Computed values

Calculations on Bi2TiO5 (Cmc21) with harmonic phonons in HSE06 (as a correction to r2SCAN's) yield a ZPE (HSE06) of 57.6 meV/atom, a minimum phonon frequency over cell-doubling q-points from HSE06 (negative values denote imaginary frequencies) of 30 1/cm, a highest HSE06 phonon frequency of 924 1/cm, a HSE06 mean force constant of Ti of 560 N/m and a centroid of the Ti partial vibrational density of states (VDOS) in HSE06 of 382 1/cm.

Calculations on FeSi-type RuGe with HSE06, harmonic yield a ZPE (HSE06) of 38.2 meV/atom, a minimum phonon frequency over cell-doubling q-points from HSE06 (negative values denote imaginary frequencies) of 104 1/cm, a highest HSE06 phonon frequency of 329 1/cm, a HSE06 mean force constant of Ge of 205 N/m and a centroid of the Ge partial vibrational density of states (VDOS) in HSE06 of 207 1/cm.